First-principles data

C on B's site beside P on N's site in free-standing monolayer h-BN by dielectric-dependent range-separated hybrid r²SCAN (remark: such values missed their lab check) => donor level (+/0) above E$_v$ 3.62 eV, (+1/0) charge transition level relative to the vacuum level -4.23 eV, acceptor level (0/−) above E$_v$ 6.94 eV, (0/-1) charge transition level relative to the vacuum level -0.91 eV
W-site Ta paired with a neighbouring S vacancy in free-standing ML 2H-WS$_2$ by r²SCAN+rVV10 (remark: such values missed their lab check) => donor level (+/0) above E$_v$ -0.27 eV, donor level (+/0) below E$_c$ 2.25 eV, (+1/0) charge transition level relative to the vacuum level -6.23 eV, acceptor level (0/−) above E$_v$ 0.55 eV, acceptor level (0/−) below E$_c$ 1.42 eV, (0/-1) charge transition level relative to the vacuum level -5.40 eV
wurtzite zinc oxide in P6$_3$mc, lithium dopant on a zinc site by DD-RSH-CAM (remark: a lower state may be missing; the host's gap may be too wide; this method missed its lab check) => donor level (+/0) above E$_v$ 0.76 eV, donor level (+/0) below E$_c$ 3.18 eV, acceptor level (0/−) above E$_v$ 1.38 eV, acceptor level (0/−) below E$_c$ 2.56 eV [measured: ZnO (P63mc): defect level above the valence band = 300 meV (for Li, acceptor, Zn site), defect level above the valence band = 300 meV (for Li, acceptor, Li on Zn site, approximate)]
wurtzite cadmium sulfide, antimony dopant on a sulfur site by DD-RSH-CAM (remark: this method missed its lab check) => transition level (3+/+) above E$_v$ 0.99 eV, transition level (3+/+) below E$_c$ 1.82 eV, donor level (+/0) above E$_v$ 0.99 eV, donor level (+/0) below E$_c$ 1.82 eV, acceptor level (0/−) above E$_v$ 1.66 eV, acceptor level (0/−) below E$_c$ 1.15 eV
single Bi atom adsorbed on a suspended 2H-WSe$_2$ monolayer by r²SCAN+rVV10 (remark: such values missed their lab check) => donor level (+/0) above E$_v$ 0.07 eV, donor level (+/0) below E$_c$ 1.64 eV, (+1/0) charge transition level relative to the vacuum level -5.28 eV
c-indium oxide, cadmium dopant on an indium site, ground-state structure at each charge state q by DD-r²SCAN (remark: not checked against measurements) => acceptor level (0/−) above E$_v$ 1.29 eV, dε(0/-1)/dP, referenced to the VBM 10 meV/GPa, d[E$_C$ − ε(0/-1)]/dP 26 meV/GPa
rhombohedral perovskite lanthanum aluminate, ruthenium dopant on an aluminum site by G0W0@r²SCAN + r²SCAN relaxation energies (remark: less sure for a partly filled d or f shell; r2SCAN misplaces the host's 4f levels; the host's gap may be too narrow; not converged with the cell's size; not checked against measurements) => acceptor level (0/−) above E$_v$ 3.74 eV
cubic strontium titanate, copper dopant on a strontium site by r²SCAN with HSE06 band edges (remark: less sure for a partly filled d or f shell; the host's gap is unsure; this method missed its lab check) => donor level (+/0) above E$_v$ 1.35 eV, donor level (+/0) below E$_c$ 1.98 eV, acceptor level (0/−) above E$_v$ 2.30 eV, acceptor level (0/−) below E$_c$ 1.03 eV